r2SCAN run on Ga2ScZn4 in No. 65 finished: Ga quadrupolar coupling magnitude = 3.34 MHz, highest pure quadrupole resonance frequency of gallium = 1.92 MHz